Simulation summary

Aniline adsorbed on NH2-terminated α-cristobalite SiO2(101) (4.9 NH2/nm²) (supercell area of 1.63 nm²) was studied in ωB97M-V//r2SCAN+rVV10 (remark: not checked against measurements; the slab has a lower form; the surface is metastable, as it has a lower form), where its ΔE_ads for the molecularly adsorbed state (negative = stable) equals -0.75 eV.